DFT results

Task: estimate the EAM (force field) result for WMo2Co in R-3m (remark: doubtful: it relaxed to a cell whose proportions differ from the given one's by over 8%).
Answer: average volume per atom 16 A^3/atom

Task: estimate the HSE03 result for MgLaYAl in P4/nmm, No. 129.
Answer: mean density of states in a window of roughly ±0.4 eV centred on EF 0.650 states/eV per atom

Q: What does PBEsol give for Al₆PAs₅ in R3, No. 146 (in the Ga₆PAs₅ lattice)?
A: The median optical transition energy is 4.324 eV.

Task: estimate the PBEsol result for NiAs-type ScTe in P6₃/mmc, No. 194 (-1.5% biaxial strain parallel to (101̄0), zero out-of-plane strain).
Answer: R(589 nm) 30.78 %, n(589 nm) 2.188, extinction coefficient at 589 nm 1.575, n(193 nm) 1.793 and extinction coefficient at 193 nm 2.293

Q: What does revM11 give for CO2 in C2/c (at 6 GPa)?
A: The theoretical minimum direct band gap is 14.54 eV.

Q: What does PBEsol0 give for MgLa₂SiO₆ in R3̄, No. 148 ((0001) in-plane biaxial strain of -1.2%)?
A: The theoretical minimum direct band gap is 6.327 eV.

Task: estimate the r²SCAN result for V3NP in I4/mcm.
Answer: mean density of states in a window of roughly ±0.2 eV centred on EF 0.819 states/eV per atom

Task: estimate the HSE06+D3(BJ) result for C₆H₄N₂Se in P2₁/c, No. 14 (remark: without LO-TO splitting).
Answer: highest Γ-point phonon frequency 3234 cm⁻¹

Q: What does r²SCAN give for Ag₃NO₃Se in R3c, No. 161 (+1% [11̄00] uniaxial strain)?
A: The me* is 0.47 m_e.

Q: What does MACE-MPA-0 (machine-learned potential) give for Pt₃Se₄ in C2/m, No. 12?
A: The average volume per atom is 21 A^3/atom.

Task: estimate the rev-vdW-DF2 result for As₄Se₅ in P2₁/m, No. 11.
Answer: directionally averaged hole effective mass (harmonic mean) 0.686 m_e

Q: What does SOGGA give for Cd₃STe₂ in Imm2, No. 44 ((001) in-plane biaxial strain of -2%)?
A: The theoretical minimum direct band gap is 0.485 eV.

Q: What does DD-RSH-CAM give for C₂₂H₁₀Cl₄N₂ in P1̄, No. 2 (4 GPa)?
A: The theoretical minimum direct band gap is 2.705 eV.

Q: What does MEAM (force field) give for MnFe3Ni12 in P4/mmm?
A: The stiffness matrix element C44 is 105.0 GPa, the Poisson's ratio (Hill) is 0.292, the longitudinal sound velocity vl (polycrystalline) is 5.925 km s⁻¹, the polycrystalline transverse sound velocity is 3.209 km s⁻¹ and the θD from the mean sound velocity is 475.9 K.

Q: What does LDA give for Mg5HgS4Se2 in P3m1 (-1.5% biaxial strain in the (11-20) plane)?
A: The me* is 0.20 m_e.

Q: What does rSCAN give for RbVBr6 in F-43m?
A: The formation energy is -1.2 eV per atom.

Q: What does HSE12s give for Nb2VMo in P4/mmm?
A: The lowest optical phonon frequency at Γ (imaginary shown as negative) is 87.96 cm⁻¹.

Task: estimate the SCAN result for CsAuF4 in P4/mmm.
Answer: mean density of states in a window of roughly ±0.2 eV centred on EF 0.146 states/eV per atom

Q: What does r²SCAN give for TiV₃Mn₈ in P4̄m2, No. 115?
A: The density ρ is 7.531 g/cc, the average nearest-neighbor distance is 2.430 Å, the unit-cell parameter a is 4.640 Å, the lattice constant c is 6.556 Å and the Mn-site bond length averaged over the 6 nearest neighbours is 2.319 Å.

Q: What does PET-MAD-S 1.6+D3(BJ) (machine-learned potential) give for K₃AlF₆ in R3̄, No. 148?
A: The lowest optical phonon frequency at Γ (imaginary shown as negative) is 43.53 cm⁻¹.

Q: What does HSE06+D3 give for PS2 in C2/m?
A: The average volume per atom is 21 A^3/atom.

Task: estimate the GLLB-SC result for S in P3₂21, No. 154 (0.5 GPa).
Answer: me* 0.90 m_e

Task: estimate the PBEsol result for ZrPd₂NiSi₄ in Pm, No. 6 ((100) in-plane biaxial strain of +2.25%).
Answer: theoretical VBM–CBM gap 0.0 eV

Task: estimate the revTPSS result for D022 NbAl₃ ((110) in-plane biaxial strain of -1%).
Answer: average volume per atom 15 A^3/atom